Calculated properties

[HSE06 ΔSCF on r2SCAN+rVV10 geometries] α-cristobalite SiO2(101) surface with 4.9 single silanol groups per nm², N atom (in C16H41HfN4; bonded to 2 C and Hf; N-C 1.45 to 1.46 Å, N-Hf 2.03 Å; one of 2 alike) of reacted Hf(NEt2)4 (turned into C16H41HfN4 (with H from the slab, on O)), 0.61 nm⁻² coverage (remark: not checked against measurements; other products may be lower): ΔBE(N 1s) relative to N bonded to 2 C and Hf in Hf(NEt2)4(g) = -0.19 eV
[a mean-field microkinetic model on r2SCAN+rVV10//rev-vdW-DF2 (worse than guessing on published processes)] thermal ALD of RuAl with alternating doses of Ru(acac)3 (first) and Al(CH3)3 (second) on the (110) face of RuAl terminated by both aluminum and ruthenium, doses: 10 Pa for 2 s then 100 Pa for 10 s, with 5 s purges, acac: acetylacetonate (remark: this model missed its lab check; the precursor already loosens a ligand as it lands; the model has no sink for the precursor's carbon, so any that stays limits growth; the slab's lower magnetic state isn't used; no growth of RuAl, with solid C favoured; that may be false, as this functional puts deposition too far uphill): net Al GPC at 400 °C = 0.00 atoms/nm², net Ru GPC at 400 °C = 0.00 atoms/nm²
[r2SCAN+rVV10] Si0.5Ge0.5(100)-(2×1), with one F on each dimer atom, etch step (*Ge)(*Si)SiF2 + H(g) → (*Ge)SiHF2 + *Si• (H• breaking the Si-Si back bond; once the site has reacted with 1 F2), at a site with one Si that starts bonded to F at 1.59, F at 1.59, Si at 2.34 and Ge at 2.38 Å, whose 2.34 Å bond breaks, 1.22 nm² cell (remark: its k-points omit Γ, so the gap may be too wide; one random arrangement of the alloy): E_HOMO (slab, before reaction, vs. vacuum) = -7.05 eV, LUMO level of the slab before the etch step (E_vac = 0) = -5.57 eV
[ωB97M-V//ωB97X-D3(BJ)] product complex of the gas-phase ligand exchange RuF5 + SiH3N(CH3)2 → Ru(N(CH3)2)F4 + SiH3F, spin quartet (remark: not checked against measurements): enthalpy relative to the separated reactants at 298 K = -256.1 kJ mol⁻¹
[binary-encounter-Bethe (BEB) theory on G0W0 levels//ωB97X-D3(BJ)] gaseous NbMe5, name: pentamethylniobium (remark: not checked against measurements): Maxwell-averaged electron ionisation rate coefficient ⟨σv⟩ at Te = 2 eV = 7.8e-16 m³/s, Maxwell-averaged electron ionisation rate coefficient ⟨σv⟩ at Te = 3 eV = 5.9e-15 m³/s, Maxwell-averaged electron ionisation rate coefficient ⟨σv⟩ at Te = 5 eV = 3.6e-14 m³/s, Maxwell-averaged electron ionisation rate coefficient ⟨σv⟩ at Te = 10 eV = 1.8e-13 m³/s
[DFT (r2SCAN)] amorphous gallium-zinc oxide (5:1 Ga:Zn), Ga atom (bonded to 5 O; 3.52 Å from the defect) at an O vacancy holding one H (charge -1; as H on metal; the missing O was bonded to 2 Ga and 1 Zn; nearest metals Ga at 1.4 Å, Ga at 1.8 Å, Zn at 2.8 Å, Ga at 3.2 Å and Ga at 3.3 Å) (remark: not checked against measurements; a learned potential made the glass; metals trap two of the electrons; without the cell's charged background, about 0.2 eV higher per unit of positive charge; with the core hole its sign may differ): initial-state Ga 1s core-level binding energy shift relative to the Ga average in the defect-free film = -0.31 eV, defect-induced initial-state shift in the Ga 1s binding energy of the same atom = -0.38 eV
[TASK on r2SCAN geometries] AlN (hexagonal, P63mc) with 6.25% Sn occupancy on the Al site (3.0×10²¹ cm⁻³), neutral dopants in a periodic supercell, undoped r2SCAN lattice parameters, without SOC (remark: not checked against measurements; its carriers are neither clearly free nor bound): mean energy of the majority-spin Sn p level in the conduction band (above the valence band edge) = 6.09 eV, bottom of the majority-spin Sn p level in the conduction band (above the valence band edge) = 5.66 eV, top of the majority-spin Sn p level in the conduction band (above the valence band edge) = 6.96 eV, filling of the majority-spin Sn p level in the conduction band = 0.0 %, share on Sn of the majority-spin Sn p level in the conduction band = 37 %
[LAK on r2SCAN geometries] amorphous indium-gallium oxide (1:1 In:Ga), O atom (bonded to 2 In and 1 Ga at 1.86 to 2.11 Å), non-defective cell, melt-quench realization 8 (remark: such values missed their lab check; a learned potential made the glass): ¹⁷O NMR quadrupolar coupling parameter C_Q = 4.48 MHz
[RPBE//rev-vdW-DF2] bond-breaking step N2O* → NO* + nitrogen adatom on iridium (111) with a preadsorbed CH2CHCH2 density of 2.9 nm⁻², lateral cell area: 1.03 nm² (remark: the barrier may be far too high, as the path may not begin at the reactant's lowest pose): reverse barrier referenced to the products adsorbed separately = 1.92 eV, transition-state energy referenced to the vapor-phase reactant = 1.14 eV, ΔEa,app (covered − clean), with gas-phase reference states = 0.55 eV
[DFT (r2SCAN)] Si, nearest-neighbor B(Si)–Se(Si) pair, most stable geometry for each charge state: Ω_rel at q = 0 = -10.8 Å³, formation energy sensitivity to equibiaxial tensile strain in the (001) plane for the defect with charge 0, ∂E_form/∂ε = 83 meV/%, strain derivative of the defect formation energy for uniaxial stress along [110] (tensile strain positive), charge state 0, minimum over defect orientations = 25 meV/%, highest slope of formation energy vs. tensile strain among defect orientations, uniaxial stress along [110], charge 0 = 53 meV/%
[hybrid DFT (HSE06)] interstitial O near the interfaces of Hf0.5Zr0.5O2 over SiO2 on Si(001), SiO2 on the top face of Si(001), in the amorphous SiO2 0.9 Å from interface 1, 2-fold Si-coordinated at charge +1, 2-fold at charge -2 (remark: one site in one model; its rebonding leaves an atom further out short of a bond; the defect moves or rebonds away from this site): total spin moment in charge state -1 = 1 μ_B, closest-neighbor bond length of the O atom, to Si, charge state -1 = 1.613 Å, Q(O) from IAO analysis, charge state -1 = -0.92 e, Hirshfeld spin on the main spin-bearing atom, Si, q = -1 = 0.42 μ_B
[LAK on r2SCAN geometries] In-Ga-Zn oxide (amorphous, 2:1:2 metal atomic ratio), O atom (bonded to 3 In; 2.56 Å from the defect) at interstitial H (charge -1; as H on metal; nearest metals Zn at 1.7 Å, Zn at 1.7 Å, In at 3.2 Å, In at 3.2 Å and Zn at 3.5 Å) (remark: such values missed their lab check; a learned potential made the glass; usually not the lowest form at this charge): ¹⁷O NMR quadrupolar coupling parameter C_Q = 5.29 MHz
[DFT (r2SCAN)] near-interface N_O in an a-SiO2/a-InGaZnO4 stack, 0.8 Å into the amorphous InGaZnO4 from interface 1, at a site bonded to 1 Ga + 1 In + 1 Si, Fermi level at the VBM of amorphous InGaZnO4, against N2 molecules and O2 molecules (remark: one site in one model; not checked against measurements): formation energy of the defect with charge q = 0 = 4.52 eV, formation energy of the defect with charge q = -1 = 5.90 eV
[rev-vdW-DF2] the reaction Ru(C2H5)Cp(CO)2* + O* → Ru(C2H5)(CO)2* + cyclo[CH(O)CHCHCHCH]* on Ru(10-15) precovered with 5.9 O per nm², 1.69 nm² cell (remark: the barrier may be far too high, as the path may not begin at the reactant's lowest pose; the layer rearranges into a higher form than its reference, and a lower one may exist; the search may have missed a lower arrangement of the layer; a lower path, on which other bonds change too, may exist; the barrier may be too low, as DFT didn't follow the whole path; a lower path may have been missed; DFT didn't follow the whole path): length of the breaking Ru-C bond in the transition state = 2.17 Å, C-O bond length in the transition state (forming bond) = 1.94 Å, abs(ν_imag) at the TS, rigid slab = 437 cm⁻¹, net Bader charge on the adsorbate in the activated complex = -1.28 e, ZPE correction to Ea,fwd = -0.04 eV
[DFT (r2SCAN)] sapphire (Al2O3), nearest-neighbor C(Al)–Ca(Al) pair, most stable geometry for each charge state (remark: the supercell may bias an open shell's anisotropy; not checked against measurements): ∂E^f/∂ε_biax, (001) plane, tensile ε > 0, q = -1, EF = VBM = -553 meV/%, dE_f/dε for uniaxial stress ∥ [100] (ε > 0 in tension, q = -1, EF = E_VBM, min. over orientations) = -277 meV/%, max. dE_f/dε over orientations (uniaxial stress ∥ [100], tensile ε > 0, q = -1, EF = E_VBM) = -154 meV/%
[PBEsol on rescaled r2SCAN geometries] Cu (Fm-3m), pair of substitutional nickel (replacing copper) and interstitial hydrogen atoms, 1.55 Å pair in a 108-site cell, 3 host atoms common to both first shells, H–Cu coordination number 3 (remark: not checked against measurements): binding energy (positive for attraction) = -0.040 eV
[r2SCAN with semicore states] amorphous In-Ga oxide (In:Ga = 2:1), In atom (bonded to 6 O at 2.09 to 2.28 Å), defect-free, quenched sample 6 (remark: such values missed their lab check, which had only other elements; a learned potential made the glass): nuclear quadrupole interaction constant C_Q(¹¹⁵In) = -100 MHz
[DFT (r2SCAN)] amorphous gallium-zinc oxide (1:2 Ga:Zn), Zn atom (bonded to 4 O; to 5 O without the defect; 3.77 Å from the defect) at an O vacancy holding two H (charge 0; as two H on metals; the missing O was bonded to 1 Ga and 3 Zn; nearest metals Ga at 1.8 Å, Zn at 2.1 Å, Zn at 2.2 Å, Zn at 3.1 Å and Zn at 3.2 Å) (remark: such values missed their lab check; a learned potential made the glass; includes a lasting rearrangement of the glass): ⁶⁷Zn quadrupolar coupling constant C_Q = -16.4 MHz, asymmetry parameter of the nuclear quadrupole interaction = 0.80
[HSE06 on r2SCAN geometries] In-Ga-Zn oxide (amorphous, 1:2:1 metal atomic ratio), O atom (bonded to 2 In, 1 Ga and 1 Zn; 3.73 Å from the defect) at interstitial H (charge -1; as a hydroxyl; nearest metals Ga at 2.3 Å, Ga at 2.3 Å, Zn at 2.8 Å, Zn at 3.0 Å and In at 3.0 Å) (remark: such values missed their lab check; a learned potential made the glass; metals trap two of the electrons, and in HSE06 such forms are almost never as stable as charge +1; includes a lasting rearrangement of the glass): ¹⁷O NMR quadrupolar coupling parameter C_Q = -3.49 MHz
[HSE06 + transition-state theory with a kT/h prefactor] regular Si-Si bond near the SiO2/Si0.5Ge0.5(001) interface with Si0.5Ge0.5 strained to Si, 1.6 Å into the Si0.5Ge0.5 from interface 1, total charge 0, reaction: Si-Si + HCl → Si-Cl + H-Si (remark: one path at one site in one model; more than one step, with one saddle converged; not checked against measurements): decadic logarithm of the forward rate constant in 1/s, corrected for zero-point energy, at 125 °C = -4.2, decadic logarithm of the forward rate constant in 1/s, corrected for zero-point energy, at 400 °C = 3.0, zero-point-corrected log10 of the reverse reaction rate in s⁻¹ at 125 °C = 2.6, zero-point-corrected log10 of the reverse reaction rate in s⁻¹ at 400 °C = 7.1
[r2SCAN-D4/SMD//B3LYP-D4] the aqueous oxidation of the Si-Si bond of SiH(SiH3)(OH)-SiH3 (a cluster model of silicon) by H2O2 with NH3, 3 further explicit waters, etchant at 1 mol/L, its parts already together, multistep oxidation (remark: this method missed its lab check): Gibbs energy of activation at 25 °C taken as the largest increase from the reactants or any preceding minimum = 33.1 kJ mol⁻¹, log10 of the Eyring rate constant per bond (s⁻¹) at 25 °C and 1 M preassociated etchant = 7.0
[DFT (PBEsol)] hexagonal La2O3 (P-3m1), point defect S(i), lowest-energy structure on the migration pathway (remark: a rival form or path lies close; not checked against measurements): P_min (q = +2, EF at VBM), lowest principal value of the elastic dipole tensor Pij (P > 0 for expansion) = 9.4 eV, middle of the three eigenvalues of the elastic dipole P, charge state q = +2, Fermi level pinned at the VBM, P > 0 for expansion = 10.9 eV, largest principal value of the elastic dipole tensor in charge state +2 with the Fermi level at the VBM (positive for lattice expansion) = 20.7 eV
[r2SCAN+rVV10] a free-standing (11-20) film of 4 cation layers cut from α (corundum, R-3c) Ga2O3, indexed on a 5.0 × 5.0 × 13.4 Å cell, bare (remark: not checked against measurements): cation interlayer distance d_1,2, counted from the surface and averaged over the two sides of the slab = 2.583 Å, cation interlayer distance d_2,3, counted from the surface and averaged over the two sides of the slab = 2.508 Å
[RPBE//r2SCAN+rVV10] SnF4(001), reaction Sn* + 4 F* + 3 CH3COOH(g) → Sn vacancy + SnF(CH3COO)3(g) + 3 HF(g) at a top Sn atom (originally bonded to 6 F), 1.65 nm² cell (remark: r2SCAN+rVV10 missed its lab check on which materials etch): net reaction energy per atom removed = 1.43 eV